Simulation summary

Within r²SCAN+rVV10//rev-vdW-DF2, Si(CH3)2* dissociation into SiCH3* and CH3* on the Al-terminated θ-CuAl2(001) surface (remark: the same calculation in rev-vdW-DF2 missed its lab check) is found to have an activation barrier from the adsorbed reactant of 1.01 eV.
one hydrogen atom at an oxygen vacancy site in amorphous InGaZnO$_4$ with a low density of 5.53 g/cm³ (charge state 0, H bonded to Ga (1.55 Å), closest O 2.73 Å away from H) was studied in DFT-r2SCAN (remark: a learned potential made the glass), where its Bader charge of H equals -0.38 e.
Within RPBE//rev-vdW-DF2, W(110) with adsorbed WCl$_3$ (remark: the same calculation in rev-vdW-DF2 missed its lab check on binding energies; some starts fell apart, so it may be short-lived) is found to have a harmonic free energy of adsorption at 10 Pa (200 °C) of -2.77 eV, a harmonic free energy of adsorption at 10 Pa (300 °C) of -2.47 eV and a harmonic free energy of adsorption at 10 Pa (400 °C) of -2.18 eV.
Within transition-state theory on optB88-vdW//r²SCAN+rVV10, HfCl4 adsorbed on a full inhibitor layer of ethanol (bound by EtOH → C2H5O* + H*; 5.1 per nm²), less one molecule per cell, on bare TiSi$_2$(001) in the C54 phase (10 Pa gas pressure, 1.57 nm² cell) (remark: not checked against measurements; the slab has a lower form; with estimated vibrations) is found to have a log10 of the equilibrium fractional coverage by the intact molecule, ignoring reactions (250 °C) of -6.6.